First-principles data

CdMoN2 (P63mc)
functional: r2SCAN+rVV10
net magnetization: 0.00 μ_B/atom